Calculated properties

| compound | system | functional | remark | result |
|---|---|---|---|---|
| gaseous Mo(CF3)Cl5 | name: pentachloro(trifluoromethyl)molybdenum | ωB97M-V without VV10//ωB97X-D3(BJ) | not checked against measurements | rotationally averaged electronic polarisability in the static limit 21.4 Å3 |
| p(2×2)-reconstructed clean Si(100) with buckled dimers | one impact of a neutral 25 eV Ar atom, incident along the normal, on a line that passes 1.79 Å from Si at the top and 0.84 Å from Si 1.4 Å below the top, slab at 0 K, depths below the host's highest atom, negative above it | r²SCAN molecular dynamics | one trajectory, not a mean | depth coordinate of the projectile at time 1.2 fs -3.32 Å; depth coordinate of the projectile at time 7.1 fs -2.67 Å; depth coordinate of the projectile at time 13 fs -2.02 Å; depth coordinate of the projectile at time 19.1 fs -1.37 Å; depth coordinate of the projectile at time 25.4 fs -0.73 Å; depth coordinate of the projectile at time 32.3 fs -0.10 Å |